MACE-MPA-0 (machine-learned potential) run on Si6CGe5 (space group P3m1), P = 6 GPa finished: V/N = 18.7 A^3/atom
GLLB-SC run on K4BePAs (space group R3m), strained +2.25% in shear between [1-100] and [0001] finished: calculated Eg = 3.21 eV